Calculated properties

Crystal & System & Functional & Remark & Infrared band strength per cell for out-of-plane polarisation [km/mol] \\
\hline
H-terminated Si(100)-(2×1) (one H per dimer atom) & band of the umbrella of CH3 bonded to C (mixed with the wag of CH2 bonded to C and N; one mode per cell) at the reacting site after the step Si-H* + Hf(NEtMe)4 → Si-NEtMe* + HfH(NEtMe)3, 1.2 nm² cell & r²SCAN+rVV10 & not checked against measurements; this method's intensities are noisy on Si and Ge, and weak ones by twofold or more; the product may have lower forms & 16 \\
SiO$_2$ (amorphous, surface OH: 4.1 nm⁻²) & band of the Si-O stretch of OH bonded to Si (mixed with the motion of the slab's own bonds; the higher in wavenumber of 2 such; one mode per cell) at the reacting site before the step O-H* + O-HfCl3* → (O)2HfCl2* + HCl (earlier: HfCl4 binds at O-H and loses Cl as HCl), 1.5 nm² cell & rev-vdW-DF2 & not checked against measurements; one small patch, and a learned potential made the glass & 10 \\